DFT results

At the r2SCAN on HSE06 geometries level, the (C_Si–Mg_Si) defect complex in 4H-SiC (4H polytype, charge -1, spin 1/2, on the quasi-cubic site of Si and the quasi-cubic site of Si, about C1 symmetry) shows a net spin magnetization summed over all C sites of 0.91 electrons, a net spin magnetization summed over all Mg sites of 0.06 electrons and a net spin magnetization summed over all Si sites of 0.03 electrons.